Crystal; Symmetry; Case; Theory; Remark; Result
Mg-substituted polar orthorhombic ZrO2 with Mg on 3.12% of cation sites and 1.56% of the O sites vacant to compensate it; -; -2% biaxial strain relative to the polar phase's (001) plane, lowest-energy orientation for this phase, one Zr31MgO63 SQS cell; DFT-LDA; not checked against measurements; energy relative to the polar o-phase (Pca2_1) film -25.3 meV per formula unit
one Sn atom replacing one Al atom 1.1 Å under the Al-terminated (110) face of Al3Ti; -; -; rev-vdW-DF2; this method missed its lab check on pure metals; "ΔE_sub for host + α-Sn(s) → Sn-substituted host + Al(s) 0.06 eV; energy of the impurity at this site relative to the same kind of site 4.0 Å deep (negative means more stable here) -0.47 eV"
adsorbed cyclic C(CH2CH3)(SiH3)CHCHCHCH on the CoSi2(110) surface exposing both Co and Si; -; -; detailed balance with unit sticking on optB88-vdW//rev-vdW-DF2; the same calculation in rev-vdW-DF2 missed its lab check on binding energies; "log₁₀ of the desorption rate coefficient in s⁻¹ at 200 °C 4.1; log₁₀ of the desorption rate coefficient in s⁻¹ at 300 °C 6.6; log₁₀ of the desorption rate coefficient in s⁻¹ at 400 °C 8.4"
amorphous In-Ga-Zn oxide (In:Ga:Zn = 3:1:2); -; "O atom (bonded to 1 In, 1 Ga and 2 Zn; 3.94 Å from the defect) at interstitial H (charge -1; as H on metal; nearest metals Zn at 1.8 Å, In at 1.9 Å, Zn at 2.5 Å, In at 2.7 Å and Ga at 3.3 Å)"; r²SCAN; "not checked against measurements; a learned potential made the glass; usually not the lowest form at this charge; includes a lasting rearrangement of the glass; without the cell's charged background, about 0.2 eV higher per unit of positive charge; with the core hole its sign may differ"; "initial-state oxygen 1s core-electron binding energy minus its mean value in the film without defects 0.19 eV; initial-state O 1s core-level binding energy shift relative to the same atom in the defect-free structure -0.06 eV"
electron-induced loss of a singly charged fluorine cation from gas-phase SnFCl3 leaving neutral SnCl3 and 2 free electrons; -; -; B2GP-PLYP-D3(BJ)//ωB97X-D3(BJ); not checked against measurements; E_th (thermochemical, 0 K) 21.91 eV
alpha-quartz silicon dioxide; #154; iron interstitial, total magnetization (μB): 4 for q = 0, 3 for q = -1; HISS; "the carrier changes its orbital on the way; one vibration describes it poorly; such barriers missed their lab check, and real ones can be far lower"; Marcus barrier for electron capture in charge state 0 0.01 eV
In-Zn-O in the amorphous phase (In:Zn at. ratio 2:1); -; "O atom (bonded to 2 In and 2 Zn; 3.46 Å from the defect) at interstitial H (charge +1; as a hydroxyl; nearest metals In at 2.6 Å, In at 2.6 Å, Zn at 2.7 Å, Zn at 2.8 Å and Zn at 3.0 Å)"; r²SCAN; "such values missed their lab check; a learned potential made the glass; includes a lasting rearrangement of the glass; the sign means little, as η is near 1"; "¹⁷O C_Q 1.84 MHz; quadrupole asymmetry parameter η 0.93"
hydrogen-passivated Si(100)-2×1 surface with one hydrogen atom on each dimer atom; -; "etch step (*Si)2(*SiH)SiF + HF(g) → (*Si)(*SiH)SiF2 + *SiH (HF breaking the Si-Si back bond; doped with As; As in place of a subsurface Si, two bonds from the site), simulation cell of 1.18 nm²"; r2SCAN+rVV10; a state is metallic, and so sensitive to the k-mesh; "Si-F distance at the transition state (a bond that the reaction forms) 1.98 Å; Si-H distance at the transition state (a bond that the reaction forms) 1.71 Å; scissile F–H bond length in the transition structure 1.27 Å; TS bond distance of the Si–Si bond cleaved in the reaction 2.64 Å; lower-bound value of the transition structure's imaginary frequency 888 cm-1"
orthorhombic Pca2_1 HfO2 with Gd and Sc on 6.25% and 6.25% of the cation sites and compensating V_O on 3.12% of the O sites; -; stress-free, one SQS (Hf28Gd2Sc2O62), homogeneous switching, polar layers become spacers and spacers become polar; r2SCAN+rVV10; -; "mean anion displacement relative to the cations 0.501 Å; average dynamical charge per anion along the switching path -1.95 e"
gas-phase dissociative electron attachment e⁻ + c-C4H6F2 → C4H5F2⁻ (SMILES FC1(F)[CH]CC1) + H; -; parent molecule: 1,1-difluorocyclobutane; B2GP-PLYP-D3(BJ)//ωB97X-D3(BJ); not checked against measurements; E_th (thermochemical, 0 K) 3.19 eV
interstitial H near the interface of ZrO2/SiO2 on Si(001); -; 6.5 Å into the Si from interface 1, the upper (001) face of Si against SiO2, bonded to 2 Si at charge +1, bonded to 1 Si at charge -1, Fermi level at the VBM of Si, against H2 molecules; r²SCAN; "one site in one model; its depth differs with its charge; not checked against measurements"; E^f (q = +1) 1.02 eV
4H-SiC; P63mc; interstitial H next to interstitial O, 4H polytype, charge 0, spin 1/2, about C1 symmetry, nucleus: Si with 4 C at 1.87 to 1.90 Å, 2.75 Å from the atom with the most spin; HSE; "this charge is never the stable one; the isotropic part lacks core polarization"; "Si-29 contact hyperfine constant 2.56 MHz; ²⁹Si dipolar hyperfine coupling T (A∥ = a_iso + 2T) -2.37 MHz"